DFT results

| compound | symmetry | system | method | result | measured |
|---|---|---|---|---|---|
| hexagonal ordered Sn0.5Si0.5C | P63mc | - | GGA-PBEsol | cell parameter a 3.320 angstrom; unit-cell parameter c 10.92 angstrom; mass per unit volume 5.439 g/cc; mean distance to the closest neighbouring atom 1.951 angstrom; minimum first-shell distance around Sn 2.096 angstrom; distance from tin to the furthest atom in its first coordination sphere 2.194 angstrom | - |
| rhombohedral As3 Lu1 W1 | R-3c | at 2 GPa | GGA-PBEsol | cell parameter a 7.151 angstrom; unit-cell parameter c 13.76 angstrom; mass per unit volume 9.544 g/cc; mean distance to the closest neighbouring atom 2.549 angstrom; minimum first-shell distance around As 2.489 angstrom; distance from arsenic to the furthest atom in its first coordination sphere 2.787 angstrom | - |
| rhombohedral Bi2 S3 Sb2 Se3 | R3m | at 3 GPa | PBE+D3(BJ) | cell parameter a 3.960 angstrom; unit-cell parameter c 53.70 angstrom; mass per unit volume 6.795 g/cc; mean distance to the closest neighbouring atom 2.760 angstrom; minimum first-shell distance around Sb 2.663 angstrom; distance from antimony to the furthest atom in its first coordination sphere 2.934 angstrom | - |
| wurtzite gallium mononitride | P63mc | uniaxial [11-20] strain of -0.5% | GGA-PBE | cell parameter a 3.219 angstrom; unit-cell parameter c 5.248 angstrom; mass per unit volume 5.925 g/cc; mean distance to the closest neighbouring atom 1.965 angstrom; minimum first-shell distance around Ga 1.965 angstrom; distance from gallium to the furthest atom in its first coordination sphere 1.975 angstrom | unstrained GaN (P63mc): a = 3.189, c = 5.185 Å (300 K); unstrained GaN (wurtzite, P63mc): density = 6.15 g/cm³ |